r2SCAN+rVV10 run on BaCa2Ga2Al3 [P6_3/mmc] finished: particle elongation (Gibbs–Wulff construction) = 1, Wulff shape flatness = 1.043, Wulff area fraction of the main facet family = 26 %, mean surface energy of the equilibrium morphology = 0.93 J/m2, formation energy at a particle size of 5 nm = -0.304 eV per atom, sphericity of the Wulff shape = 0.96